1. La5RhIn2 [Pbam, orthorhombic]: r2SCAN states at the Fermi level 0.94 per eV per atom
2. CsCd4Sb3 [P4/mmm, tetragonal]: r²SCAN+rVV10 states at the Fermi level 0.070 per eV per atom
3. YSc2Ir9 [R-3m, rhombohedral]: r2SCAN states at the Fermi level 1.06 per eV per atom
4. SrFe2Al10 [Cmcm, orthorhombic]: r2SCAN states at the Fermi level 0.31 per eV per atom
5. K3LiU2Te6 [C2/m]: r²SCAN+rVV10 states at the Fermi level 0.21 per eV per atom
6. CaRhAsO6 [P-31c, trigonal]: r2SCAN states at the Fermi level 0.16 per eV per atom
7. Cu2GeSiTe4 [Fmm2]: r²SCAN+rVV10 states at the Fermi level 0.030 per eV per atom
8. SrV7O12 [C2/m, monoclinic]: r²SCAN+U states at the Fermi level 0.17 per eV per atom
9. Mg5Ga4Bi [P4/mmm, tetragonal]: r2SCAN states at the Fermi level 0.37 per eV per atom
10. Pd7InBi2 [I4/mmm, tetragonal]: r2SCAN states at the Fermi level 0.27 per eV per atom
11. BaPd5P2 [Immm, orthorhombic]: r2SCAN states at the Fermi level 0.63 per eV per atom
12. Nb3SeS3 [P6_3/m, hexagonal]: r2SCAN states at the Fermi level 0.44 per eV per atom
13. Rb3Mn2Cl8 [C2/m, monoclinic]: r²SCAN+U+rVV10 states at the Fermi level 0.30 per eV per atom
14. Co2Rh9Ir [P4/mmm, tetragonal]: r2SCAN states at the Fermi level 0.97 per eV per atom
15. IrPd2Zn4 [I4/mmm, tetragonal]: r2SCAN states at the Fermi level 0.26 per eV per atom
16. MnFe2Co3Sn6 [P2/m, monoclinic]: r2SCAN states at the Fermi level 0.40 per eV per atom
17. BaAgZnGe2 [I-4m2]: r2SCAN states at the Fermi level 0.29 per eV per atom
18. LaY2Co2 [C2/c, monoclinic]: r2SCAN states at the Fermi level 0.91 per eV per atom
19. Y4Mo2Ga3C3 [C2/c, monoclinic]: r2SCAN states at the Fermi level 0.44 per eV per atom
20. Ti3PdIn4 [P4/mmm, tetragonal]: r2SCAN states at the Fermi level 0.55 per eV per atom
21. Ni6Pt12Cu [R-3, rhombohedral]: r2SCAN states at the Fermi level 1.04 per eV per atom
22. Ca3Zn7Ga4 [C2/m, monoclinic]: r2SCAN states at the Fermi level 0.31 per eV per atom
23. Cu2MgMnS4 [I-42m, tetragonal]: r2SCAN states at the Fermi level 0.33 per eV per atom
24. Hf2Ru3In [P4/mmm, tetragonal]: r2SCAN states at the Fermi level 0.35 per eV per atom